Calculated properties

Sn₅Ge₅H₄, sheet
functional: PBE+D3(BJ)
CBM depth below vacuum: 4.1 eV

GaAlNP (11-20) surface [R3m], 6.9 Å thick film
functional: DFT-LDA
CBM depth below vacuum: 4.3 eV

GaAlP₂, (11-20) film, parent-cubic {110} orientation, thickness of about 8 Å, with replacement of the outermost phosphorus by antimony
functional: vdW-DF
CBM depth below vacuum: 3.9 eV

TiSSe [P63mc], sheet, 2 layers
functional: PBE+D3(BJ)
remark: doubtful
CBM depth below vacuum: 5.9 eV

Zn₂STe (11-20) surface [R3m], 8.1 Å thick film
functional: DFT (PBE)
CBM depth below vacuum: 3.5 eV

TlGaTe2 [I4/mcm], (100) surface, 8.4 Å film
functional: DFT-LDA
CBM depth below vacuum: 4.8 eV

wurtzite magnesia (10-10) surface, 5.7 Å thick film
functional: DFT (PBE)
CBM depth below vacuum: 2.6 eV
experiment: MgO (Fm-3m): electron affinity 1 eV

BeGeAs2 [R3m], (11-20) surface, 3.8 Å film
functional: RPBE
CBM depth below vacuum: 4.2 eV

SnGe (110) surface [F-43m], 4.4 Å thick hydrogen-passivated film
functional: AM05
CBM depth below vacuum: 3.2 eV

BiSbSe3, sheet
functional: PBE+D3(BJ)
CBM depth below vacuum: 4.8 eV

Zr₃HfSe₈ [Pmm2], sheet, 2L
functional: PBE+D3(BJ)
remark: doubtful
CBM depth below vacuum: 5.1 eV

Mg3ZnO4 [P4/mmm], (110) surface, 10.6 Å film
functional: DFT (PBEsol)
CBM depth below vacuum: 2.4 eV

Hf2Zr2S4TeSe3, sheet
functional: DFT (PBEsol)
CBM depth below vacuum: 5.3 eV

4H-tin(IV) sulfide, sheet, 3L
functional: TPSS
CBM depth below vacuum: 5.3 eV
experiment: SnS2 (P-3m1): electron affinity 4.16 eV (single crystal, 300 K, slight surface contamination, possible band bending, XPS and IPES)

cassiterite (stannic oxide), (100) surface, 4.8 Å thick film
functional: HSE06 hybrid DFT
CBM depth below vacuum: 6.0 eV
experiment: SnO2 (P42/mnm): electron affinity 4.8 eV

SrHBr [P4/nmm], (100) surface, 10.5 Å film
functional: PBE+D3
CBM depth below vacuum: 1.7 eV

rutile titania (100) surface, 4.6 Å thick film
functional: DFT (PBEsol)
CBM depth below vacuum: 4.7 eV
experiment: TiO2 (rutile, P42/mnm): electron affinity 3.9 eV (approximate)

GaTe (gallium(II) telluride), sheet
functional: DFT-LDA
CBM depth below vacuum: 3.5 eV

Ga2TeSe [Cm], sheet, 2 layers
functional: PBE0@PBE
remark: doubtful
CBM depth below vacuum: 3.3 eV

InGaZnO₄ (indium gallium zinc oxide) [R3m], (11-20) surface, 5.0 Å thick film
functional: TPSS
remark: doubtful: the cells may differ in a second way, such as a distortion that only some of them made, so their differences needn't come from the stated change
CBM depth below vacuum: 4.5 eV

HgTe (mercuric telluride), (110) film, roughly 7 Å in thickness, outermost Te sites occupied by Se
functional: DFT-LDA
CBM depth below vacuum: 5.1 eV

MgZnF₄, (100) film, ~13 Å thick ({110} of the parent tetragonal lattice), outermost F replaced by Cl
functional: HSE06@PBE
CBM depth below vacuum: 5.1 eV

W₂MoS₆ [Cm], sheet, 2L
functional: PBE+D3(BJ)
remark: doubtful
CBM depth below vacuum: 4.0 eV

In₂GaSb₃ (100) surface [I-4m2], 9.0 Å thick film
functional: PBEsol+D3(BJ)
CBM depth below vacuum: 4.0 eV